Calculated properties

## ordered Mg0.5Zn0.5O, (110)-cut slab, approximately 8 Å thick, {100} in cubic notation
PBE0@PBE results
theoretical minimum direct band gap: 5.000 eV